First-principles data

At the r2SCAN meta-GGA level, AlCOSc (R-3m) shows a highest LO frequency of the IR-active modes of 785 cm⁻¹.
According to r2SCAN+U, Cs3Fe2F9 (P63/mmc) (at 300 K) has a 50% quantile of the κL-weighted phonon frequency distribution for a 100 nm grain size of 40 cm⁻¹ and a 90% quantile of the κL-weighted phonon frequency distribution for a 100 nm grain size of 244 cm⁻¹.
At the r2SCAN meta-GGA level, huntite-type B4Ga3O12Y (R32) shows a largest linear electro-optic coefficient of 1.25 pm/V, a (n³r)_max of 7.92 pm/V and a maximum electro-optic figure of merit n³r/ε (ε along the field) of 0.72 pm/V.
At the r2SCAN meta-GGA level, BaCd2Ge2 (I4/mmm) (remark: without LO-TO splitting) shows an ω_max(Γ) of 212 cm⁻¹.